Computed values

HSE06+BSE gives strontium stannate in Imma, orthorhombic (shear strain of +1.5% between the [010] and [100] directions) a 589 nm refractive index with excitonic contributions included of 2.055.
G0W0+BSE gives beryllium acetylide in P4₂/mnm, tetragonal a 589 nm refractive index with excitonic contributions included of 2.559.